Calculated properties

Task: estimate the PBEsol result for rhombohedral lithium metaniobate in R3c.
Answer: E − E(P4mm) -76.06 meV/atom